Relaxed structures from a DFT study of Nb on N's site in free-standing monolayer h-BN

They can include metastable forms and reference structures, such as a clean host or a free molecule. Learned potentials proposed many of the starting structures, and made any amorphous part.

A slab (B81N80Nb), relaxed in HSE06:
162
Lattice="22.4557 0 0 -11.2278 19.4472 0 0 0 16" pbc="T T F"
N -2.496 5.774 6.994
N 17.466 5.762 7.041
B -3.743 6.488 6.995
B -1.241 6.485 7.039
B 16.218 6.482 7.047
N -3.743 7.928 6.972
N -1.243 7.926 7.018
N 16.217 7.923 7.005
B -4.99 8.645 6.977
B -2.491 8.645 6.985
B 14.969 8.642 7.024
N -4.989 10.085 6.966
N -2.492 10.086 6.99
N 14.97 10.083 7
B -6.237 10.804 6.974
B -3.74 10.805 6.977
B -1.244 10.806 7.038
B 13.722 10.803 7.025
N -6.236 12.244 6.967
N -3.739 12.246 6.987
N 13.722 12.244 7.007
B -7.484 12.963 6.978
B -4.988 12.966 6.977
B -2.491 12.967 7.029
B 12.475 12.965 7.049
N -7.481 14.403 6.973
N -4.986 14.407 6.991
N 12.476 14.406 7.043
B -8.728 15.122 6.997
B -6.234 15.128 6.986
B -3.739 15.128 7.038
N -8.723 16.559 6.995
N -6.233 16.568 7.019
B -7.48 17.291 7.039
N -1.245 3.645 7.105
B -2.493 4.339 7.066
B 17.469 4.323 7.137
N 14.97 5.762 7.106
B 13.721 6.481 7.116
N 13.721 7.922 7.076
B 0.004 8.644 7.084
B 12.473 8.642 7.103
N 0.003 10.086 7.081
N 12.474 10.082 7.077
B 1.25 10.805 7.139
B 11.226 10.803 7.117
N -1.244 12.247 7.055
N 11.227 12.244 7.108
B 0.004 12.967 7.114
N -2.491 14.407 7.055
N 0.004 14.408 7.141
B -1.244 15.128 7.114
B 11.231 15.127 7.139
N -3.739 16.568 7.081
B -9.964 17.28 7.066
B -4.987 17.289 7.084
B -2.493 17.288 7.138
N -9.941 18.707 7.104
B 4.991 0.001 7.214
B 7.484 0.001 7.205
B 9.98 0.001 7.221
N 9.977 1.441 7.247
B 11.225 2.161 7.246
B 13.723 2.162 7.248
N 11.225 3.601 7.238
N 13.723 3.602 7.209
N 16.221 3.603 7.197
N 18.718 3.604 7.187
B 12.473 4.321 7.205
B 14.971 4.323 7.169
N 0.005 5.769 7.15
N 9.976 5.76 7.24
N 12.473 5.761 7.17
B 1.249 6.483 7.214
B 11.224 6.48 7.19
N 1.249 7.925 7.164
N 8.729 7.92 7.24
N 11.225 7.921 7.161
B 2.495 8.642 7.206
B 9.977 8.64 7.19
N 2.497 10.084 7.188
N 4.989 10.08 7.249
N 7.484 10.081 7.24
N 9.979 10.082 7.172
B 3.743 10.803 7.223
B 6.236 10.801 7.248
B 8.731 10.802 7.207
N 1.251 12.246 7.151
N 3.745 12.245 7.229
N 8.734 12.244 7.211
B 2.498 12.966 7.203
B 7.487 12.964 7.25
B 9.981 12.964 7.171
N 2.499 14.407 7.227
N 9.983 14.407 7.199
B 1.251 15.127 7.199
N -1.244 16.568 7.15
N 1.251 16.568 7.227
N 11.233 16.569 7.188
B 0.003 17.288 7.202
N -7.477 18.728 7.15
N -4.988 18.728 7.163
N -2.494 18.728 7.187
N 0.002 18.728 7.228
B 2.506 0.002 7.263
B 12.477 0.002 7.256
B 14.974 0.003 7.312
N 4.971 1.437 7.319
N 7.476 1.44 7.264
N 12.476 1.442 7.253
N 14.974 1.443 7.282
B 6.221 2.156 7.314
B 8.725 2.159 7.266
B 16.221 2.165 7.275
N 8.726 3.6 7.284
B 0.007 4.33 7.263
B 7.474 4.316 7.317
B 9.974 4.32 7.254
N 2.483 5.748 7.32
N 7.478 5.758 7.309
B 3.73 6.47 7.315
B 6.228 6.475 7.317
B 8.726 6.478 7.263
N 3.737 7.915 7.265
N 6.233 7.917 7.285
B 4.985 8.637 7.267
B 7.48 8.639 7.255
N 6.239 12.244 7.255
B 4.992 12.965 7.258
N 4.994 14.407 7.286
N 7.489 14.407 7.284
B 3.746 15.127 7.275
B 6.242 15.127 7.314
B 8.738 15.126 7.277
N 3.747 16.569 7.304
B 2.498 17.288 7.274
B 4.995 17.289 7.348
N 2.499 18.729 7.285
B 17.472 0.003 7.399
N 17.471 1.446 7.355
B 3.707 2.146 7.433
B 18.714 2.174 7.36
N 6.225 3.596 7.355
B 2.465 4.298 7.434
B 4.971 4.311 7.394
N 4.98 5.754 7.356
N 6.244 16.569 7.364
N 8.741 16.568 7.356
B 7.491 17.29 7.4
B 9.992 17.28 7.361
N 4.996 18.731 7.363
B 19.973 0.007 7.474
N 2.458 1.422 7.527
N 19.974 1.455 7.508
N 1.213 3.579 7.528
N 3.724 3.59 7.465
N 7.492 18.731 7.455
N 9.999 18.731 7.508
B -1.262 2.298 7.565
B -11.116 19.366 7.565
B 1.179 2.121 7.852
Nb -0.563 1.116 9.034

A slab (B81N80Nb, charge -1, net moment 1 μB), relaxed in r2SCAN+rVV10:
162
Lattice="22.4948 0 0 -11.2474 19.4811 0 0 0 16" pbc="T T F"
Nb 0 1.421 6.675
B 1.293 2.209 8.246
B 21.202 2.208 8.246
B 11.247 19.415 8.271
N 2.511 1.443 8.636
N 19.984 1.443 8.637
N -1.252 3.617 8.72
N 1.253 3.617 8.721
N -9.993 18.748 8.715
N 9.993 18.748 8.717
B 2.49 0.004 8.754
B 20.005 0.004 8.757
B 3.737 2.157 8.841
B 18.759 2.157 8.843
B 0 4.321 8.814
N 3.751 3.608 8.896
N 18.745 3.608 8.895
B -2.485 4.32 8.902
B 2.485 4.32 8.904
B -9.998 17.334 8.927
B 9.998 17.334 8.929
B 4.99 0.001 9.016
B 17.505 0.001 9.021
N 4.997 1.442 8.983
N 17.498 1.442 8.986
B 4.988 4.323 9.024
B 17.507 4.323 9.023
N 0 5.767 9.029
N 11.248 16.596 8.97
N -7.501 18.762 8.956
N 7.501 18.762 8.96
N 7.496 1.442 9.134
N 14.999 1.442 9.137
B 6.239 2.161 9.063
B 16.256 2.161 9.065
N 6.247 3.606 9.071
N 16.248 3.606 9.071
B 7.492 4.326 9.137
B 15.004 4.326 9.137
N -2.497 5.768 9.063
N 2.497 5.768 9.065
N 4.996 5.77 9.107
N 17.499 5.77 9.105
B -3.741 6.485 9.127
B -1.245 6.483 9.1
B 1.246 6.483 9.101
B 3.741 6.485 9.13
N 12.497 14.435 9.15
B -8.75 15.164 9.141
B 8.75 15.164 9.145
B 11.248 15.167 9.092
N -8.747 16.599 9.06
N 8.748 16.599 9.065
B -7.504 17.326 9.055
B 7.504 17.327 9.061
N -5.001 18.76 9.12
N 5.001 18.76 9.126
B 7.493 0 9.157
B 9.996 -0.001 9.223
B 12.499 -0.001 9.225
B 15.003 0 9.161
N 9.997 1.442 9.204
N 12.498 1.442 9.206
B 8.743 2.163 9.17
B 11.248 2.163 9.205
B 13.752 2.163 9.172
N 8.746 3.607 9.169
N 11.248 3.607 9.201
N 13.749 3.607 9.17
B 9.996 4.327 9.194
B 12.5 4.327 9.194
N 7.496 5.771 9.168
N 9.997 5.772 9.207
N 12.498 5.772 9.206
N 14.999 5.771 9.166
B 6.242 6.489 9.166
B 8.745 6.492 9.203
B 11.248 6.493 9.218
B 13.751 6.492 9.202
B 16.253 6.489 9.164
N -3.747 7.933 9.207
N -1.248 7.932 9.203
N 1.249 7.932 9.204
N 3.747 7.933 9.21
N 6.247 7.935 9.219
N 8.747 7.937 9.23
N 11.248 7.937 9.234
N 13.748 7.937 9.228
N 16.249 7.935 9.215
B -4.994 8.654 9.233
B -2.496 8.651 9.235
B 0 8.651 9.235
B 2.496 8.651 9.237
B 4.994 8.654 9.237
B 7.495 8.657 9.238
B 9.997 8.659 9.239
B 12.499 8.659 9.238
B 15 8.657 9.235
N 9.998 10.103 9.248
N 12.498 10.103 9.246
B 11.248 10.828 9.24
B 13.748 10.827 9.248
N 8.748 12.269 9.24
N 11.248 12.27 9.22
N 13.747 12.269 9.236
B -7.499 12.994 9.239
B 7.499 12.994 9.244
B 9.998 12.997 9.206
B 12.497 12.997 9.204
N -7.498 14.434 9.204
N 7.499 14.434 9.21
N 9.998 14.435 9.152
B -6.251 15.159 9.208
B 6.252 15.159 9.214
N -6.25 16.599 9.153
N -3.75 16.596 9.235
N 3.75 16.596 9.24
N 6.25 16.599 9.16
B -5.003 17.32 9.169
B -2.502 17.317 9.245
B 2.502 17.317 9.248
B 5.004 17.32 9.175
N -2.501 18.76 9.215
N 0 18.759 9.247
N 2.501 18.76 9.218
N -4.997 10.1 9.271
N -2.498 10.099 9.286
N 0 10.098 9.292
N 2.499 10.099 9.289
N 4.998 10.1 9.275
N 7.498 10.102 9.26
N 14.998 10.102 9.256
B -6.247 10.824 9.268
B -3.747 10.821 9.29
B -1.249 10.819 9.304
B 1.249 10.819 9.305
B 3.748 10.821 9.293
B 6.247 10.824 9.272
B 8.747 10.827 9.251
N -6.248 12.267 9.27
N -3.749 12.266 9.304
N -1.249 12.265 9.324
N 1.25 12.265 9.325
N 3.749 12.266 9.308
N 6.249 12.267 9.275
B -4.999 12.99 9.28
B -2.499 12.987 9.313
B 0 12.986 9.325
B 2.5 12.987 9.316
B 5 12.99 9.286
N -4.999 14.433 9.261
N -2.5 14.431 9.304
N 0 14.43 9.318
N 2.5 14.431 9.306
N 5 14.433 9.267
B -3.751 15.154 9.268
B -1.25 15.152 9.302
B 1.251 15.152 9.304
B 3.751 15.154 9.273
N -1.25 16.595 9.281
N 1.25 16.595 9.282
B 0 17.317 9.271

A slab (B81N80Nb, charge -1, net moment 3 μB), relaxed in r2SCAN+rVV10:
162
Lattice="22.4948 0 0 -11.2474 19.4811 0 0 0 16" pbc="T T F"
Nb 0.001 1.442 6.615
B 1.319 2.203 8.198
B 21.176 2.206 8.197
B 11.249 19.401 8.199
N 2.52 1.446 8.648
N 19.975 1.447 8.644
N 1.263 3.622 8.648
N 9.992 18.74 8.646
B 2.492 0.004 8.732
B 20.004 0.005 8.723
N -1.264 3.623 8.65
B 0 4.319 8.731
N -9.99 18.74 8.651
B 3.74 2.158 8.873
B 18.755 2.158 8.873
N 3.754 3.609 8.912
N 18.742 3.61 8.921
B -2.489 4.324 8.881
B 2.489 4.323 8.871
N 11.248 16.59 8.921
B -9.997 17.328 8.881
B 9.998 17.328 8.873
N 7.503 18.762 8.949
B 17.506 0.001 9.042
N 4.999 1.442 9.03
N 17.496 1.442 9.026
N -2.499 5.772 9.043
N 0 5.766 8.963
N 2.499 5.772 9.026
B 1.246 6.483 9.049
N -8.747 16.595 9.043
N 8.748 16.595 9.023
B 7.505 17.325 9.039
N -7.503 18.762 8.964
B 4.989 0.001 9.055
B 6.24 2.161 9.125
B 16.256 2.161 9.127
N 6.247 3.606 9.13
N 16.248 3.606 9.142
B 4.989 4.323 9.055
B 17.507 4.323 9.072
N 4.998 5.771 9.124
B -3.741 6.487 9.144
B -1.245 6.483 9.06
B 3.742 6.487 9.116
N 9.998 14.432 9.133
N 12.497 14.433 9.147
B -8.75 15.162 9.142
B 8.75 15.161 9.118
B 11.248 15.164 9.067
B -7.504 17.325 9.061
B 7.491 -0.001 9.232
B 15.004 -0.001 9.22
N 7.496 1.442 9.213
N 14.999 1.442 9.209
B 7.491 4.325 9.211
B 15.004 4.325 9.227
N 7.497 5.771 9.234
N 17.498 5.771 9.152
B 6.242 6.489 9.203
B 16.254 6.489 9.236
N -3.747 7.934 9.232
N -1.248 7.932 9.181
N 1.248 7.932 9.167
N 3.747 7.935 9.196
N 6.247 7.935 9.246
B -2.495 8.651 9.243
B 0 8.651 9.213
B 2.496 8.652 9.216
B 4.995 8.655 9.242
N 11.248 12.268 9.249
B 7.499 12.993 9.243
B 9.998 12.996 9.213
B 12.497 12.996 9.229
N -7.499 14.433 9.231
N 7.499 14.433 9.195
B -6.252 15.159 9.245
B 6.252 15.158 9.208
N -6.251 16.598 9.184
N 6.251 16.598 9.153
B -5.004 17.32 9.221
B 5.004 17.319 9.195
N -5.003 18.76 9.176
N 5.003 18.76 9.158
B 9.995 -0.001 9.318
B 12.5 -0.001 9.313
N 9.997 1.442 9.305
N 12.499 1.442 9.304
B 8.743 2.162 9.262
B 11.248 2.162 9.31
B 13.752 2.162 9.264
N 8.746 3.606 9.263
N 11.248 3.606 9.313
N 13.749 3.606 9.272
B 9.995 4.326 9.299
B 12.5 4.326 9.305
N 9.997 5.771 9.31
N 12.498 5.771 9.321
N 14.999 5.77 9.26
B 8.744 6.491 9.285
B 11.248 6.492 9.326
B 13.751 6.491 9.307
N 8.747 7.936 9.3
N 11.248 7.937 9.333
N 13.749 7.936 9.328
N 16.249 7.935 9.288
B -4.994 8.654 9.285
B 7.495 8.657 9.281
B 9.997 8.659 9.317
B 12.499 8.659 9.333
B 15 8.657 9.32
N -4.997 10.1 9.328
N -2.498 10.098 9.312
N 0 10.098 9.293
N 2.498 10.099 9.281
N 4.998 10.1 9.279
N 7.498 10.102 9.289
N 9.998 10.103 9.305
N 12.498 10.103 9.323
N 14.998 10.102 9.333
B -6.247 10.823 9.333
B -3.747 10.82 9.336
B -1.249 10.819 9.327
B 1.249 10.819 9.31
B 3.747 10.821 9.294
B 6.247 10.824 9.284
B 8.747 10.826 9.285
B 11.248 10.827 9.296
B 13.748 10.826 9.317
N -6.248 12.267 9.327
N 3.749 12.266 9.317
N 6.249 12.267 9.278
N 8.748 12.268 9.252
N 13.747 12.268 9.283
B -7.499 12.993 9.283
B -4.999 12.99 9.337
B 2.5 12.987 9.341
B 5 12.99 9.291
N -5 14.433 9.315
N 2.5 14.431 9.346
N 5 14.432 9.274
B -3.752 15.154 9.333
B 3.752 15.154 9.3
N -3.751 16.596 9.303
N 3.751 16.596 9.275
B -2.503 17.317 9.326
B 2.503 17.317 9.308
N -2.502 18.759 9.301
N 0 18.759 9.34
N 2.502 18.759 9.289
N -3.749 12.265 9.359
N -1.249 12.264 9.369
N 1.25 12.264 9.352
B -2.499 12.987 9.37
B 0 12.986 9.371
N -2.5 14.431 9.373
N 0 14.43 9.385
B -1.25 15.152 9.378
B 1.251 15.152 9.364
N -1.25 16.595 9.366
N 1.251 16.595 9.355
B 0 17.316 9.356

A slab (B81N80Nb, charge -1, net moment 1 μB), relaxed in HSE06:
162
Lattice="22.4557 0 0 -11.2278 19.4472 0 0 0 16" pbc="T T F"
Nb 0.001 1.431 6.712
B 1.286 2.2 8.29
B 21.169 2.202 8.288
B 11.229 19.388 8.299
N 2.504 1.441 8.682
N 19.951 1.442 8.677
N -9.977 18.717 8.746
N 9.978 18.717 8.741
B 2.484 0.005 8.793
B 19.972 0.005 8.787
N -1.249 3.609 8.761
N 1.249 3.609 8.761
B 3.727 2.152 8.89
B 18.729 2.153 8.887
N 3.742 3.601 8.943
N 18.714 3.601 8.944
B -2.479 4.31 8.946
B 0 4.312 8.854
B 2.478 4.31 8.945
B 17.476 0.001 9.046
N 4.986 1.439 9.028
N 17.469 1.439 9.023
N 11.228 16.568 8.994
B -9.981 17.306 8.956
B 9.982 17.306 8.951
N -7.489 18.73 8.994
N 7.489 18.73 8.985
B 4.98 0.001 9.053
B 6.227 2.157 9.098
B 16.229 2.157 9.095
N 6.235 3.6 9.103
N 16.221 3.6 9.104
B 4.977 4.314 9.06
B 17.478 4.314 9.062
N -2.492 5.757 9.101
N 0 5.756 9.063
N 2.492 5.757 9.097
N 4.987 5.759 9.131
N 17.469 5.759 9.137
B -1.243 6.471 9.128
B 1.243 6.471 9.125
B 3.734 6.473 9.149
B 8.735 15.138 9.148
B 11.228 15.142 9.106
N -8.733 16.571 9.088
N 8.733 16.571 9.079
B -7.492 17.297 9.084
B 7.492 17.297 9.074
N -4.993 18.727 9.144
N 4.993 18.727 9.136
B 7.479 0 9.172
B 9.978 -0.001 9.216
B 12.478 -0.001 9.214
B 14.977 0 9.166
N 7.482 1.44 9.156
N 9.979 1.44 9.203
N 12.477 1.44 9.202
N 14.974 1.44 9.152
B 8.728 2.159 9.18
B 11.228 2.159 9.202
B 13.728 2.159 9.179
N 8.731 3.6 9.178
N 11.228 3.6 9.199
N 13.725 3.6 9.179
B 7.478 4.318 9.154
B 9.978 4.319 9.194
B 12.478 4.319 9.195
B 14.978 4.318 9.156
N 7.483 5.761 9.175
N 9.979 5.761 9.201
N 12.476 5.761 9.203
N 14.973 5.761 9.18
B -3.733 6.473 9.155
B 6.23 6.477 9.174
B 8.729 6.48 9.198
B 11.228 6.481 9.209
B 13.727 6.48 9.203
B 16.226 6.477 9.181
N -3.74 7.919 9.218
N -1.246 7.919 9.213
N 1.246 7.919 9.21
N 3.74 7.919 9.211
N 6.235 7.921 9.211
N 8.732 7.923 9.215
N 11.228 7.923 9.219
N 13.724 7.923 9.221
N 16.22 7.921 9.22
B -4.985 8.639 9.234
B -2.491 8.637 9.236
B 0 8.636 9.233
B 2.491 8.637 9.231
B 4.985 8.639 9.225
B 7.482 8.642 9.222
B 9.979 8.644 9.222
B 12.477 8.644 9.225
B 14.974 8.642 9.23
N 4.989 10.083 9.249
N 7.484 10.084 9.235
N 9.98 10.085 9.227
N 12.476 10.085 9.231
N 14.972 10.084 9.245
B 6.236 10.805 9.244
B 8.732 10.808 9.229
B 11.228 10.809 9.224
B 13.724 10.808 9.237
N 6.237 12.246 9.245
N 8.733 12.247 9.221
N 11.228 12.248 9.211
N 13.723 12.247 9.229
B -7.486 12.971 9.233
B 7.486 12.971 9.223
B 9.981 12.974 9.198
B 12.475 12.974 9.203
N -7.486 14.409 9.209
N -4.991 14.407 9.249
N 4.991 14.407 9.239
N 7.486 14.409 9.198
N 9.98 14.41 9.156
N 12.475 14.41 9.161
B -8.735 15.138 9.156
B -6.24 15.133 9.212
B 3.744 15.128 9.243
B 6.241 15.132 9.201
N -6.239 16.57 9.17
N -3.743 16.567 9.228
N 3.743 16.567 9.22
N 6.239 16.57 9.159
B -4.995 17.29 9.181
B -2.497 17.287 9.233
B 0 17.286 9.247
B 2.498 17.287 9.228
B 4.995 17.29 9.172
N -2.496 18.727 9.212
N 0 18.727 9.23
N 2.497 18.727 9.208
N -4.989 10.082 9.259
N -2.494 10.082 9.27
N 0 10.081 9.271
N 2.494 10.082 9.264
B -6.236 10.805 9.255
B -3.741 10.802 9.27
B -1.247 10.801 9.278
B 1.247 10.801 9.275
B 3.741 10.802 9.262
N -6.237 12.246 9.256
N -3.742 12.244 9.277
N -1.247 12.244 9.288
N 1.248 12.244 9.285
N 3.742 12.244 9.269
B -4.99 12.967 9.262
B -2.495 12.965 9.281
B 0 12.964 9.286
B 2.495 12.965 9.275
B 4.991 12.967 9.252
N -2.495 14.405 9.273
N 0 14.405 9.28
N 2.495 14.405 9.268
B -3.744 15.128 9.252
B -1.248 15.126 9.271
B 1.248 15.126 9.268
N -1.248 16.566 9.255
N 1.248 16.566 9.252

A slab (B81N80Nb, charge -1, net moment 3 μB), relaxed in HSE06:
162
Lattice="22.4557 0 0 -11.2278 19.4472 0 0 0 16" pbc="T T F"
Nb 0.001 1.442 6.674
B 1.313 2.199 8.26
B 21.143 2.199 8.259
B 11.228 19.372 8.259
N 2.513 1.446 8.71
N 19.943 1.446 8.707
N -1.26 3.614 8.711
N 1.261 3.614 8.711
N -9.976 18.709 8.708
N 9.976 18.709 8.706
B 2.485 0.006 8.788
B 19.971 0.006 8.786
B 0 4.31 8.791
B 3.731 2.154 8.936
B 18.725 2.154 8.933
B -2.483 4.315 8.937
B 2.483 4.315 8.937
B -9.98 17.3 8.933
B 9.981 17.3 8.931
N 3.745 3.603 8.98
N 18.711 3.603 8.979
N 0 5.755 9.015
N 11.228 16.563 8.975
N -7.491 18.731 9.012
N 7.492 18.731 9.008
B 4.978 0.002 9.096
B 17.477 0.002 9.093
N 4.989 1.44 9.084
N 17.467 1.44 9.081
B 4.979 4.315 9.108
B 17.477 4.315 9.107
N -2.494 5.761 9.086
N 2.494 5.761 9.086
B -1.243 6.471 9.099
B 1.243 6.471 9.099
B 11.228 15.138 9.104
N -8.733 16.568 9.081
N 8.733 16.568 9.079
B -7.492 17.296 9.095
B 7.493 17.296 9.092
B 7.478 0 9.235
B 14.978 0 9.233
N 7.483 1.44 9.226
N 14.973 1.44 9.224
B 6.228 2.157 9.163
B 16.228 2.157 9.16
N 6.235 3.6 9.169
N 16.22 3.6 9.166
B 7.478 4.318 9.224
B 14.978 4.318 9.222
N 4.988 5.761 9.17
N 7.483 5.761 9.24
N 14.973 5.761 9.238
N 17.468 5.761 9.169
B -3.735 6.475 9.164
B 3.735 6.475 9.165
B 6.231 6.478 9.225
B 16.225 6.478 9.224
N -3.74 7.921 9.229
N -1.246 7.919 9.198
N 1.246 7.919 9.199
N 3.74 7.921 9.23
B -2.491 8.637 9.239
B 0 8.637 9.225
B 2.491 8.637 9.239
N 11.228 12.247 9.238
B 9.981 12.973 9.222
B 12.475 12.973 9.221
N -7.486 14.408 9.225
N 7.486 14.408 9.225
N 9.98 14.408 9.165
N 12.475 14.408 9.165
B -8.735 15.136 9.16
B -6.241 15.132 9.235
B 6.241 15.132 9.234
B 8.735 15.136 9.159
N -6.24 16.57 9.194
N 6.24 16.57 9.192
B -4.996 17.29 9.221
B 4.996 17.29 9.219
N -4.994 18.727 9.195
N 4.995 18.727 9.191
B 9.978 -0.001 9.29
B 12.478 -0.001 9.289
N 9.979 1.44 9.282
N 12.477 1.44 9.281
B 8.728 2.159 9.257
B 11.228 2.159 9.283
B 13.728 2.158 9.255
N 8.731 3.6 9.256
N 11.228 3.6 9.279
N 13.725 3.6 9.254
B 9.978 4.319 9.272
B 12.478 4.319 9.271
N 9.98 5.761 9.274
N 12.476 5.761 9.274
B 8.729 6.48 9.265
B 11.228 6.481 9.278
B 13.727 6.48 9.264
N 6.236 7.922 9.259
N 8.732 7.923 9.276
N 11.228 7.923 9.28
N 13.724 7.923 9.275
N 16.22 7.922 9.257
B -4.986 8.64 9.259
B 4.986 8.64 9.26
B 7.482 8.642 9.274
B 9.979 8.644 9.279
B 12.477 8.644 9.278
B 14.974 8.642 9.273
N -4.989 10.083 9.285
N -2.494 10.082 9.283
N 0 10.082 9.279
N 2.494 10.082 9.283
N 4.989 10.083 9.286
N 7.484 10.084 9.282
N 9.98 10.085 9.275
N 12.476 10.085 9.274
N 14.972 10.084 9.281
B -6.236 10.805 9.285
B -3.741 10.802 9.293
B -1.247 10.801 9.294
B 1.247 10.801 9.294
B 3.741 10.802 9.294
B 6.236 10.805 9.286
B 8.732 10.807 9.273
B 11.228 10.808 9.264
B 13.724 10.807 9.272
N -6.237 12.246 9.283
N -3.742 12.245 9.306
N -1.247 12.244 9.316
N 1.247 12.244 9.316
N 3.742 12.245 9.306
N 6.238 12.246 9.284
N 8.733 12.247 9.255
N 13.723 12.247 9.255
B -7.486 12.97 9.256
B -4.991 12.967 9.292
B -2.495 12.965 9.314
B 0 12.964 9.321
B 2.495 12.965 9.313
B 4.991 12.967 9.292
B 7.486 12.97 9.257
N -4.991 14.407 9.28
N -2.495 14.406 9.315
N 0 14.405 9.326
N 2.496 14.406 9.314
N 4.991 14.407 9.279
B -3.745 15.128 9.291
B -1.248 15.126 9.319
B 1.248 15.126 9.319
B 3.745 15.128 9.29
N -3.744 16.567 9.275
N -1.248 16.566 9.314
N 1.248 16.566 9.313
N 3.744 16.567 9.273
B -2.498 17.287 9.291
B 0 17.286 9.311
B 2.498 17.287 9.289
N -2.497 18.727 9.279
N 0 18.727 9.303
N 2.497 18.727 9.277

A slab (B81N80Nb, charge -2, net moment 2 μB), relaxed in r2SCAN+rVV10:
162
Lattice="22.4948 0 0 -11.2474 19.4811 0 0 0 16" pbc="T T F"
Nb -0.002 1.426 6.709
B 1.294 2.207 8.282
B 21.202 2.208 8.284
B 11.249 19.417 8.302
N 2.511 1.443 8.675
N 19.984 1.443 8.673
N -9.993 18.748 8.747
N 9.994 18.749 8.745
B 2.49 0.004 8.789
B 20.006 0.004 8.785
N -1.252 3.617 8.757
N 1.252 3.616 8.753
B 0 4.321 8.847
B 3.736 2.157 8.879
B 18.759 2.157 8.878
N 3.75 3.608 8.931
N 18.745 3.608 8.932
B -2.485 4.319 8.937
B 2.485 4.319 8.934
B 4.99 0.001 9.046
B 17.506 0.001 9.042
N 4.997 1.442 9.019
N 17.498 1.442 9.016
N 11.248 16.596 8.994
B -9.998 17.334 8.955
B 9.999 17.334 8.952
N -7.501 18.763 8.989
N 7.502 18.763 8.984
N 14.999 1.442 9.15
B 6.239 2.161 9.091
B 16.256 2.161 9.089
N 6.246 3.606 9.097
N 16.249 3.606 9.096
B 4.988 4.322 9.052
B 17.507 4.322 9.052
N -2.497 5.768 9.091
N 0 5.767 9.055
N 2.497 5.768 9.088
N 4.996 5.77 9.126
N 17.499 5.77 9.129
B -3.741 6.485 9.147
B -1.245 6.483 9.12
B 1.246 6.483 9.118
B 3.741 6.485 9.144
B 11.248 15.167 9.108
N -8.748 16.599 9.085
N 8.748 16.599 9.081
B -7.504 17.326 9.08
B 7.504 17.326 9.075
N -5.001 18.76 9.14
N 5.001 18.76 9.134
B 7.493 0 9.169
B 9.996 -0.001 9.218
B 12.499 -0.001 9.217
B 15.002 0 9.165
N 7.496 1.442 9.153
N 9.997 1.442 9.206
N 12.498 1.442 9.204
B 8.744 2.163 9.18
B 11.248 2.163 9.206
B 13.752 2.163 9.179
N 8.747 3.606 9.181
N 11.248 3.607 9.205
N 13.749 3.606 9.18
B 7.492 4.326 9.154
B 9.996 4.327 9.2
B 12.5 4.327 9.199
B 15.003 4.326 9.153
N 7.497 5.771 9.179
N 9.997 5.771 9.21
N 12.498 5.771 9.21
N 14.999 5.771 9.18
B 6.242 6.489 9.176
B 8.745 6.492 9.207
B 11.248 6.493 9.219
B 13.75 6.492 9.208
B 16.253 6.489 9.178
N -3.747 7.933 9.213
N -1.248 7.933 9.208
N 1.249 7.933 9.206
N 3.747 7.933 9.21
N 6.247 7.935 9.217
N 8.747 7.936 9.227
N 11.248 7.937 9.232
N 13.748 7.936 9.229
N 16.249 7.935 9.22
B -4.994 8.654 9.233
B -2.496 8.652 9.232
B 0 8.651 9.23
B 2.496 8.652 9.23
B 4.995 8.654 9.23
B 7.495 8.657 9.232
B 9.997 8.659 9.235
B 12.498 8.659 9.236
B 15 8.657 9.235
N 7.498 10.102 9.248
N 9.998 10.103 9.241
N 12.498 10.103 9.242
B 8.747 10.826 9.242
B 11.248 10.827 9.236
B 13.748 10.826 9.244
N 8.748 12.269 9.232
N 11.248 12.269 9.22
N 13.747 12.269 9.236
B -7.499 12.993 9.237
B 7.499 12.993 9.233
B 9.998 12.996 9.206
B 12.497 12.996 9.208
N -7.498 14.434 9.21
N 5 14.432 9.246
N 7.499 14.434 9.205
N 9.998 14.435 9.16
N 12.497 14.435 9.163
B -8.75 15.164 9.156
B -6.251 15.158 9.211
B 3.751 15.154 9.249
B 6.251 15.158 9.206
B 8.75 15.164 9.152
N -6.25 16.598 9.167
N -3.75 16.596 9.229
N 3.75 16.596 9.224
N 6.25 16.598 9.161
B -5.003 17.319 9.178
B -2.501 17.317 9.234
B 2.502 17.317 9.231
B 5.003 17.319 9.173
N -2.5 18.759 9.213
N 0 18.759 9.233
N 2.501 18.759 9.21
N -4.997 10.1 9.261
N -2.498 10.099 9.27
N 0 10.099 9.271
N 2.499 10.099 9.267
N 4.998 10.1 9.257
N 14.998 10.102 9.251
B -6.247 10.824 9.259
B -3.747 10.821 9.272
B -1.249 10.82 9.279
B 1.249 10.82 9.278
B 3.748 10.821 9.269
B 6.247 10.824 9.255
N -6.248 12.267 9.26
N -3.749 12.266 9.28
N -1.249 12.265 9.291
N 1.25 12.265 9.29
N 3.749 12.266 9.277
N 6.248 12.267 9.255
B -4.999 12.99 9.265
B -2.499 12.987 9.284
B 0 12.986 9.29
B 2.5 12.987 9.282
B 4.999 12.99 9.261
N -4.999 14.432 9.251
N -2.499 14.431 9.277
N 0 14.43 9.285
N 2.5 14.431 9.274
B -3.75 15.154 9.253
B -1.25 15.152 9.275
B 1.25 15.152 9.273
N -1.25 16.595 9.259
N 1.25 16.595 9.257
B 0 17.317 9.25
